Calculated properties

Compound, Symmetry, Case, Functional, Remark, Result
triclinic CdHg₂SeO₆, P1̄, "Cl replacing O (site 1 of 6), 1-in-24 replacement", hybrid DFT (HSE06), -, unit-cell parameter a 6.941 Å; b 7.165 Å; unit-cell edge length c 7.743 Å; mean separation between the doped site and its nearest neighbour (NN) 2.538 Å; volume change per atom 3.949 %
tetragonal sodium thallium oxide (NaTlO₂), I4₁/amd, "(101) surface plane, 12.8 Å slab", WC, doubtful: it includes the strain energy of another functional's geometry, surface energy σ 0.62 J/m2
hexagonal CsAlF₄, -, "Sn replacing Al, 1-in-6 replacement", DFT (r2SCAN), doubtful: two programs disagree under PBEsol, ΔE_sub 6.91 eV
monoclinic vanadium nickel germanide (VNiGe), P2₁/m, "(010) surface plane, 6.1 Å slab", r2SCAN+rVV10, -, calculated energy band gap 0.00 eV
rhombohedral scandium titanium nitride (Sc₅Ti₃N₈), R3̄m, "In replacing Sc (site 3 of 3), 1-in-10 replacement", r2SCAN+SOC, doubtful: it includes the strain energy of another functional's geometry, ΔE_sub 5.64 eV
tetragonal intermetallic ZrCd, P4/nmm, "neutral Cd-on-Zr antisite, 36 atoms/cell", hybrid DFT (HSE06), -, density of electronic states g(E) within roughly 0.4 eV on either side of the Fermi level 0.553 states/eV per atom
tetragonal intermetallic Sc₃Ru₂Pt, P4/mmm, "(110) surface plane, 9.1 Å slab", DFT (PBEsol), -, WF 4.12 eV
hexagonal zirconium telluride (ZrTe), P6̄m2, "Ti replacing Zr, 1-in-18 replacement", SG4, doubtful: it includes the strain energy of another functional's geometry, ΔE_sub 0.69 eV
M-carbon (C), -, "neutral C vacancy (site 4 of 4), 32 atoms/cell", DFT (PBEsol), -, mean outward displacement of first-shell atoms from the defect site 0.098 Å; largest displacement of a host atom 0.277 Å
tetragonal samarium cobalt boride (SmCo₂B₂), I4/mmm, -, mBEEF, doubtful: it includes the strain energy of another functional's geometry, E_f -0.33 eV/atom
chalcopyrite-type CuPN₂, -, -, mBJ, -, calculated widest band gap in the vicinity of the Fermi level 2.373 eV; calculated electronic gap between occupied and empty levels 2.373 eV
monoclinic intermetallic Mo₃Al₈, C2/m, "(100) surface plane, 13.5 Å slab", DFT (LDA), -, WF 4.26 eV
tetragonal intermetallic Ti₂TaFe, P4/mmm, -, DFT (PBEsol), -, volume 14.7 Å3/atom
orthorhombic tin zinc oxide (Sn₃ZnO₄), Amm2, -, optB86b-vdW+U, -, calculated energy band gap 0.71 eV
tetragonal intermetallic ZrTa₂Al₄, I4/mmm, "(101) surface plane, 12.6 Å slab", r2SCAN+SOC, -, calculated energy band gap 0.00 eV
trigonal In₃N₂P, P3m1, "neutral missing N atom (site 2 of 4), 36 atoms/cell", DFT (PBEsol), -, density of electronic states g(E) within roughly 0.4 eV on either side of the Fermi level 0.147 states/eV per atom
monoclinic titanium hafnium niobium carbide (TiHf₅NbC₇), Cm, "neutral missing C atom (site 5 of 7), relative to the pure elements, supercell of 42 atoms", r2SCAN+D3(BJ), doubtful: it includes the strain energy of another functional's geometry, E_form 1.58 eV
tetragonal ScGeNbO₆, P4₂nm, -, DFT (r2SCAN), -, unit-cell parameter a 4.654 Å; unit-cell edge length c 9.133 Å
RbAu2PSe4, I222, "(100) surface, 12.8 Å film", DFT (LDA), -, surface energy σ 0.36 J/m2
tetragonal ScGe₂TaO₈, I4̄, -, r2SCAN+D3(BJ)-ATM, -, calculated widest band gap in the vicinity of the Fermi level 4.082 eV; calculated electronic gap between occupied and empty levels 4.082 eV
trigonal strontium nickel aluminum germanide (Sr₃NiAl₃Ge₂), P31m, "neutral Al interstitial, 27 atoms/cell", AM05, -, density of electronic states g(E) within roughly 0.4 eV on either side of the Fermi level 0.349 states/eV per atom
V5GaGe2, C2/c, -, SG4, -, density of electronic states g(E) within roughly 0.4 eV on either side of the Fermi level 0.846 states/eV per atom
Ba2LaO3, Immm, "(010) surface, 10.6 Å film", BEEF-vdW, doubtful: it includes the strain energy of another functional's geometry, surface energy σ 0.34 J/m2
orthorhombic beryllium zinc telluride (BeZn₂Te₃), Imm2, -, hybrid DFT (HSE06), -, volume 26.6 Å3/atom
intermetallic ScZr₂Co, -, "(100) slab, roughly 9 angstroms thick, using the ordered phase's crystallographic axes", DFT (r2SCAN), -, WF 3.51 eV
orthorhombic intermetallic WCr, Imma, "(001) surface plane, 4.3 Å slab", hybrid DFT (HSE06), -, density of electronic states g(E) within roughly 0.2 eV on either side of the Fermi level 0.877 states/eV per atom
triclinic zirconium tantalum molybdenum carbide (Zr₂TaMoC₄), P1, "Sc replacing Ta, 1-in-4 replacement", DFT (PBEsol), -, ΔE_sub -0.25 eV
orthorhombic LaTaN₂O, Pbcm, "(010) surface plane, 11.2 Å slab", TM, -, electron affinity (EA) 3.45 eV
triclinic ordered CuGa₀.₇₅Al₀.₂₅Se₂, P1, -, hybrid DFT (HSE06), -, calculated widest band gap in the vicinity of the Fermi level 1.567 eV; calculated electronic gap between occupied and empty levels 1.567 eV
orthorhombic intermetallic Sr₅Ag₂In, Fmmm, "La replacing Sr (9-fold site), 1-in-20 replacement", r2SCAN+SOC, doubtful: it includes the strain energy of another functional's geometry, ΔE_sub 0.32 eV
monoclinic CdBiS₂Cl, C2/m, -, r2SCAN+D3(BJ)-ATM, -, calculated widest band gap in the vicinity of the Fermi level 2.184 eV; calculated electronic gap between occupied and empty levels 2.184 eV
tetragonal intermetallic ScVFe₂, P4/mmm, -, WC, doubtful, avg. Fermi velocity vF 1.859 10⁵ m/s